First-principles data

1. a-GeSe, reaction Ge-Se + H2 → Ge-H + H-Se of one molecule with one Ge-Se bond, at one 2.52 Å bond picked as typical, with the attacked Ge bonded to 3 Se, and the leaving Se to 2 Ge at an angle of 109° to the bond: transition-state theory on r²SCAN+rVV10 (remark: not checked against measurements; a learned potential made the glass; may be several orders of magnitude too high; the attacked bond doesn't fully break; includes a lasting rearrangement of the glass; no tunnelling or back reaction) log10 of the rate per bond in s⁻¹ (in equilibrium with the gas at 1 bar, 25 °C) -20.7
2. amorphous Y2O3, reaction Y-O + NH3 → Y-NH2 + H-O of one molecule with one Y-O bond, at one 2.21 Å bond picked as typical, with the attacked Y bonded to 6 O, and the leaving O to 4 Y at angles of 94°, 106° and 132° to the bond: transition-state theory on r²SCAN+rVV10 (remark: not checked against measurements; a learned potential made the glass; other bonds change too; may be several orders of magnitude too high; the search is unsure in glasses with a metal; the highest of 2 saddles; the attacked bond doesn't fully break; includes a lasting rearrangement of the glass; no tunnelling or back reaction) log10 of the rate per bond in s⁻¹ (in equilibrium with the gas at 1 bar, 25 °C) -28.6